{"formula": "aluminum nitride", "case": "point defect Zr_{Al}, overall spin moment 1 μB when the defect charge is 0, 2 μB when it is -1", "xc": "HISS + one-dimensional multiphonon theory with HSE06 coupling", "remark": "depends on where the coupling is taken; such values missed their lab check badly, and real capture can be far faster", "direct non-radiative multiphonon capture cross-section for electrons at 300 K, defect initially in charge state 0 [cm²]": 8.8e-18}
{"formula": "hydroxylated monoclinic ZrO2 (-111) surface with a bridging OH density of 4.5 nm⁻²", "case": "reaction Ru(tmm)(CO)3 → Ru(tmm)(CO)2* + CO (Ru(tmm)(CO)3 = tricarbonyl(trimethylenemethane)ruthenium) at a full inhibitor layer of butanethiol (bound by BuSH + OH* → C4H9S* + H2O; 3.0 per nm²), 1.33 nm² supercell", "xc": "rev-vdW-DF2//r2SCAN+rVV10", "remark": "not checked against measurements; an unconfirmed saddle", "ΔE‡ relative to the separated reactants [eV]": 1.26, "activation barrier from the adsorbed state [eV]": 1.89, "ΔETS, inhibited minus uninhibited surface, each at its best site [eV]": 0.34}
{"formula": "(55-1)/(117)[1-10] asymmetric tilt CSL boundary (Σ = 3) in B1-phase ZrN", "xc": "r²SCAN", "remark": "a lower structure may exist", "r_max of interstitial sites (site centre to nearest nucleus) [Å]": 2.20}
{"formula": "O vacancy in a stack of monoclinic HfO2(001) sandwiched between Ti3AlC(001) electrodes", "case": "interface 1, 2.0 Å from the electrode's outermost plane, site bonded to 2 Hf and 1 Ti, 7.5×10¹³ /cm²", "xc": "HSE", "remark": "one site in one model; includes a false magnetism of the electrode", "defect-to-electrode electron transfer (Bader charge analysis)": 0.22}
{"formula": "gas-phase dissociative ionization e⁻ + Ta(NMe2)5 → Ta(NMe2)4 + NMe2⁺ + 2 e⁻", "xc": "r2SCAN-D4//ωB97X-D3(BJ)", "remark": "not checked against measurements; a ground state's spin is unsure; the ion is taken intact, though it has a lower isomer", "0 K thermochemical threshold energy [eV]": 11.41}
{"formula": "melt-quenched amorphous InGaZnO4 (quench rate 3 K/ps)", "case": "O atom (bonded to 1 In, 1 Ga and 2 Zn at 1.90 to 2.30 Å), pristine structure from quench run 3", "xc": "r²SCAN", "remark": "such values missed their lab check; a learned potential made the glass", "electric quadrupole coupling constant C_Q of the O-17 nucleus [MHz]": -3.20, "η (EFG)": 0.72}
{"formula": "[110]-axis ATGB with a 55.9° tilt angle and (-1 1 11)/(-7 7 5) boundary planes in CsCl-structure NiAl", "xc": "r²SCAN", "r_max of the interstitial voids (to the nearest nucleus) [Å]": 2.00}
{"formula": "gas-phase reaction Ti(OMe)4 + NH3 → Ti(NH2)(OMe)3 + MeOH", "xc": "ωB97M-V//PBE0-D3(BJ)", "remark": "not checked against measurements", "reaction enthalpy change, ΔH_rxn (298 K) [kJ/mol]": 64.4, "Gibbs free energy change of the reaction at 298 K and 1 bar [kJ/mol]": 59, "Gibbs free energy change of the reaction at 500 K and 1 bar [kJ/mol]": 53, "Gibbs free energy change of the reaction at 700 K and 1 bar [kJ/mol]": 46}
{"formula": "isolated neutral Co–Cs atom pair", "case": "lowest-energy electronic solution found, vs. two non-interacting atoms", "xc": "scalar-relativistic ωB97M-V", "remark": "not checked against measurements", "interatomic potential at 0.7 Å [eV]": 689.2, "interatomic potential at 0.8 Å [eV]": 417.4, "interatomic potential at 0.9 Å [eV]": 251.6, "interatomic potential at 1 Å [eV]": 153.1, "interatomic potential at 1.1 Å [eV]": 95.04, "interatomic potential at 1.2 Å [eV]": 59.91}
{"formula": "Si3N4 (amorphous, surface NH2: 4.3 nm⁻², surface NH: 4.3 nm⁻²)", "case": "etch step (*N)3Si(NH2) + HF(g) → (*N)2SiF(NH2) + *NH (HF breaking the Si-N back bond, with a neighbouring group of the surface as the proton's relay), Si center with Si-N distances of 1.73, 1.73, 1.79 and 1.79 Å before reaction, 1.79 Å bond cleaved, 1.16 nm² simulation cell", "xc": "transition-state theory on RPBE//r2SCAN+rVV10", "remark": "r2SCAN+rVV10 missed its lab check on barriers; a higher saddle may lie on the way; its edge-sharing tetrahedra may be unusually reactive; one patch of a glass that a learned potential made; one site of one small amorphous model; the surface is metastable, as it has a lower form", "log10 of the forward rate per vacant site (s⁻¹) from the gas at a reactant partial pressure of 1 Torr and 250 °C": -7.7, "log10 of the forward rate per vacant site (s⁻¹) from the gas at a reactant partial pressure of 1 Torr and 600 °C": -4.0, "log base 10 of the per-second reaction rate constant of the adsorbed species at 25 °C": -14.9, "log base 10 of the per-second reaction rate constant of the adsorbed species at 250 °C": -3.5, "log base 10 of the per-second reaction rate constant of the adsorbed species at 600 °C": 2.5}
{"formula": "monoclinic hafnia", "sg": "P21/c", "case": "point defect C_{i}, total magnetization (μB): 0 for q = 0, 1 for q = -1, metastable minimum for q = 0", "xc": "r²SCAN", "remark": "one charge is never the lowest (negative U)", "configuration coordinate displacement ΔQ for the 0/-1 transition [amu^½ Å]": 3.32, "maximum displacement of any atom between the q = 0 and q = -1 geometries [Å]": 0.42}
{"formula": "isolated Mo atom on Co(0001) precovered with 1/4 monolayer of N", "xc": "RPBE", "remark": "not checked against measurements; the adatom is metastable, as it's lower once it enters or rearranges the surface; it may sink or react before it hops; the added element's arrangement is assumed", "lowest hopping diffusion barrier [eV]": 0.529}
{"formula": "ZrI4 adsorbate on the (101) surface of α-cristobalite SiO2 with a single silanol coverage of 4.9 per nm²", "case": "associative (non-dissociative) adsorption at 0.61 nm⁻²", "xc": "rev-vdW-DF2//r2SCAN+rVV10", "remark": "the same calculation in r2SCAN+rVV10 missed its lab check", "binding energy to the surface (negative if bound) [eV]": -0.87}
{"formula": "Al at the Σ5 (210)[001] symmetric tilt grain boundary in fcc Cu", "case": "occupying Cu lattice sites, 1.17 solutes per nm²", "xc": "r2SCAN + Landauer transport", "remark": "this method missed its lab check on pure metals' clean boundaries; may not be converged", "ΔγGB (specific resistance change from the clean GB) [fΩ m²]": -0.011, "specific resistance (resistance × area) [fΩ m²]": 0.130, "mean electron reflection probability [%]": 13.1, "area-normalised Landauer conductance, G/A [×10¹⁵ S/m²]": 1.005}
{"formula": "4H-SiC", "sg": "P63mc", "case": "interstitial Ni, 4H polytype, charge +2, spin 1, about C3v symmetry, nucleus: Si with 4 C at 1.79 to 1.98 Å and 1 Ni at 2.15 Å, 2.15 Å from the atom with the most spin, mean of 3 alike", "xc": "DD-PBE0 on HSE06 geometries", "remark": "the isotropic part lacks core polarization", "isotropic part of the ²⁹Si hyperfine tensor [MHz]": 1.96, "anisotropic ²⁹Si hyperfine constant b (A∥ = a + 2b) [MHz]": 0.90}
{"formula": "amorphous In-Ga-Zn oxide (In:Ga:Zn = 4:1:1)", "case": "In atom (bonded to 6 O at 2.06 to 2.36 Å), defect-free, quenched sample 3", "xc": "r2SCAN with semicore states", "remark": "such values missed their lab check, which had only other elements; a learned potential made the glass", "indium-115 quadrupolar coupling C_Q [MHz]": -178}